## wurtzite beryllium telluride, (10-10)-oriented surface, atoms: as cut
r²SCAN results
semilocal ionization energy: 4.96 eV
EA (semi-local DFT): 2.38 eV

## ruthenium rhodium germanide (Ru2RhGe3) in P212121, (111)-oriented surface
r²SCAN results
specific surface energy: 1.55 J m-2